Computed values

crystal  symmetry  functional  magnetization M [Bohr magnetons per atom]
Ag5 Br1 Co2 S4  Imm2, No. 44  GGA-PBEsol  0.0